an indium arsenide/AlAsSb (Sb content 62.5%) heterostructure, pseudomorphic on In0.6875Al0.3125As(001) was studied in HSE06 + SOC, where its band offset CBM(AlAs0.375Sb0.625) − CBM(InAs) equals 1.15 eV, its band offset VBM(InAs) − VBM(AlAs0.375Sb0.625) equals 0.0262 eV, its calculated Eg(InAs) equals 0.318 eV and its calculated Eg(AlAs0.375Sb0.625) equals 1.49 eV.